DFT results

MgTiOs2 (space group Cmmm) / MS0 / volume 14.7 Å³ per atom
Sc6P2As3Sb (space group C2/m) / PET-OMat-S (machine-learned potential) / formation energy -1.31 eV per atom
monoclinic titanium hafnium molybdenum carbide Ti₂HfMoC₄(010) surface (space group C2/m, monoclinic), film thickness 7.7 Å / GGA-PBEsol / surface energy 3.45 J/m²
hexagonal strontium copper arsenide SrCuAs(112̄0) surface (space group P6̄m2, hexagonal), film thickness 10.4 Å / DFT-LDA (remark: doubtful: it includes the strain energy of another functional's geometry) / surface energy 1.04 J/m²
SrMg2Au4Al (space group R-3m), (10-10) surface, 3.9 Å film / r²SCAN / density of states within about 0.2 eV of the Fermi level 0.535 states/eV per atom
rhombohedral scandium indium gallium nitride ScIn₃GaN₅ (space group R3m, rhombohedral), point defect Sn_In (site 1 of 3), 1/9 substitution / r²SCAN / substitution energy 0.67 eV
trigonal cesium magnesium thallium chloride CsMgTlCl₆(112̄0) surface (space group P312, trigonal), film thickness 13.3 Å / DFT-LDA / ionization potential 7.05 eV
orthorhombic titanium tungsten niobium oxide TiW₂NbO₈(010) surface (space group Imm2, orthorhombic), film thickness 3.4 Å / r²SCAN / surface energy 1.24 J/m²
hexagonal Ti-Sn compound Ti₂Sn(101̄0) surface (space group P6₃/mmc, hexagonal), film thickness 12.2 Å / GGA-PBEsol / surface energy 1.90 J/m²
rhombohedral Te₂Se (space group R3m, rhombohedral), isolated sheet, thickness of 2 layers / rVV10 / hole mass (harmonic mean over directions) 0.756 m_e
tetragonal Co-Pt-Cu compound Co₂Pt₃Cu(110) surface (space group P4/mmm, tetragonal), film thickness 7.6 Å / EAM (force field) / surface energy 2.53 J/m²
monoclinic sodium bismuth hafnium oxide NaBiHf₂O₆ (space group C2/m, monoclinic), substitutional vanadium impurity at the hafnium site, 1/6 substitution / GGA-PBEsol (remark: doubtful: differences from other cells or methods may come from unequal k-meshes, smearings or other settings) / largest spin moment on one atom 0.714 μB
CsAgBiCl6 (space group C2) / HSEsol (remark: doubtful: the average over energy may be far from the value at the Fermi level itself, and can even change the other way) / density of states within about 0.2 eV of the Fermi level 0.588 states/eV per atom
orthorhombic strontium magnesium chromium nitride SrMg₂CrN₄ (space group Pmn2₁, orthorhombic), point defect S_N (site 1 of 3), 1/16 substitution / MGGAC / net spin moment of the cell 0.982 μB / largest spin moment on one atom 0.919 μB
rhombohedral titanium molybdenum carbide Ti₃MoC₄(112̄0) surface (space group R3̄m, rhombohedral), film thickness 6.1 Å / HSEsol / work function 3.80 eV
Cu2GeSTe2 (space group Cm), neutral Ge vacancy, 30-atom cell / r²SCAN / density of states within about 0.4 eV of the Fermi level 0.456 states/eV per atom